Crystal & Space group & Case & Method & Remark & Result \\
\hline
NiAs-type CoSb & P63/mmc & (11-20) surface, 5.7 Å film & HSE06 & - & calculated VBM–CBM gap 0.00 eV \\
hexagonal Cr₂N(10-10) slab & - & slab thickness = 12.3 Å & PBEsol & - & surface energy γ 2.88 J/m^2 \\
Mg2AgAlTe4 & I-42m & Ti substituting for Al, 1 in 5 & r2SCAN & - & substitution energy E_sub 0.22 eV \\
Ba₂Au₅Ag₅ & Pmmm & neutral V_{Ag} center (next to 3 Ag and 5 Au), simulation box of 24 atoms & PBEsol & - & electronic density of states near the Fermi level (within about 0.4 eV) 0.385 states/eV per atom \\
Ti₃SiO₈ & Pm & neutral V_{Ti} center (site 1 of 3), simulation box of 24 atoms & SCAN0 & doubtful & calculated largest gap near EF 2.479 eV; calculated highest occupied to lowest unoccupied eigenvalue gap 2.479 eV \\
SrHN(001) slab & Cmcm & slab thickness = 13.6 Å & PBEsol & - & ionization potential 2.65 eV \\
Ag₂V₃S₆Te(10-10) slab & P-62m & slab thickness = 14.1 Å & SG4 & doubtful: it includes the strain energy of another functional's geometry & surface energy γ 1.09 J/m^2 \\
MnS₂ & - & Fe_{Mn} center in a sheet, 8.33% Fe doping & HSEsol & - & max. atomic spin moment ms 3.458 μ_B \\
ordered In₀.₅Ga₀.₁₂₅Al₀.₃₇₅Sb & Fmm2 & neutral Al_{In} center, 32-atom cell, μi = μi(pure element) & HSE06 & doubtful: it includes the strain energy of another functional's geometry & E_form -0.09 eV \\
NiSnO₃(0001) slab & R-3 & slab thickness = 9.2 Å & r2SCAN & - & surface energy γ 1.86 J/m^2 \\
Sc₅SiTe₅ & P-1 & neutral Sc_{Te} center (site 1 of 3), simulation box of 33 atoms & PBEsol & - & electronic density of states near the Fermi level (within about 0.4 eV) 0.471 states/eV per atom \\
ZrAuGe2 & C2/m & Hg substituting for Au, 1 in 8 & r2SCAN & - & substitution energy E_sub 0.57 eV \\
ordered Mg₀.₃₇₅Hg₀.₁₂₅Zn₀.₅Te & P3m1 & In_{Zn} center (site 1 of 4), 1 of 12 replaced & PBEsol & doubtful & substitution energy E_sub 0.77 eV \\
SrO₂(100) slab & Cmcm & slab thickness = 5.2 Å & HSE12 & - & E_vac − E_CBM 0.97 eV \\
BaNi₄O₈ & R-3m & Mn_{Ni} center (site 1 of 2), 1 of 8 replaced & PBEsol & - & substitution energy E_sub -2.89 eV \\
ordered In₀.₂₅Ga₀.₇₅As₀.₇₅Sb₀.₂₅ & P3m1 & Si_{Ga} center (next to 1 As and 3 Sb), 1 of 12 replaced & HSE06 & doubtful: it includes the strain energy of another functional's geometry & substitution energy E_sub 1.42 eV \\
In₅GaAs₃Sb₃ & P3m1 & neutral V_{In} center (site 5 of 5), 36-atom cell, μi = μi(pure element) & r²SCAN+rVV10 & doubtful: it includes the strain energy of another functional's geometry & E_form 2.65 eV \\
CsAg2Br3 & Cmcm & S substituting for Br (4-fold site), 1 in 12 & LDA & doubtful: it includes the strain energy of another functional's geometry & substitution energy E_sub 1.51 eV \\
Hf₂Zn(100) slab & I4/mmm & slab thickness = 11.2 Å & OFR2 & - & electronic density of states near the Fermi level (within about 0.2 eV) 1.028 states/eV per atom \\
RbK₄CuSb₂(10-10) slab & R-3m & slab thickness = 8.5 Å & r2SCAN & - & calculated VBM–CBM gap 0.00 eV \\
ordered Sn₀.₂₅Si₀.₂₅Ge₀.₅ & Pmc2₁ & Nb_{Sn} center (site 2 of 2), 1 of 8 replaced & r2SCAN & - & total spin magnetic moment of the cell 1.001 μ_B; max. atomic spin moment ms 0.750 μ_B \\
TaRhNi₄ & F-43m & neutral Ta_{Ni} center, simulation box of 24 atoms & r2SCAN & - & electronic density of states near the Fermi level (within about 0.4 eV) 0.852 states/eV per atom \\
HfSnS₃Te & P3m1 & P_{S} center (site 1 of 3), 1 of 12 replaced & HSE06+D3(BJ) & doubtful: it includes the strain energy of another functional's geometry & substitution energy E_sub 2.39 eV \\
Ni₃Ga₂Al(110) slab & P4/mmm & slab thickness = 4.0 Å & HSE06 & - & calculated VBM–CBM gap 0.00 eV \\
V₂AuS₄(110) slab & Imm2 & slab thickness = 15.3 Å & r2SCAN & - & electronic density of states near the Fermi level (within about 0.2 eV) 0.323 states/eV per atom \\
HfCuSiAs(100) slab & P4/nmm & slab thickness = 3.6 Å & r2SCAN & - & vacuum work function 4.78 eV \\
MgZn₆O₇ & R3m & neutral Mg_{Zn} center (site 5 of 6), 42-atom cell, μi = μi(pure element) & PBEsol & - & E_form -2.39 eV \\
Ag3GaTe4 & I-42m & neutral B interstitial, 32-atom cell, from the pure elements & LDA & doubtful: it includes the strain energy of another functional's geometry & E_form 1.73 eV \\
Ca₂Pt₄AgGa₃ & P-4m2 & - & r2SCAN & - & lattice parameter a 4.104 Å; c lattice constant 11.22 Å \\
Ag₈In₂Sn & C2/m & - & PBEsol & - & lowest q = 0 optical phonon frequency ν_opt (minus sign if imaginary) 61.07 cm-1 \\
SnPtS3Se & Cm & - & HISS+SOC & doubtful & me* 0.72 mₑ \\
In₆SnP₄As₂Sb & C2 & distant dopant pair & HSE06 & doubtful: it includes the strain energy of another functional's geometry & pair binding energy (negative = bound) 0.041 eV \\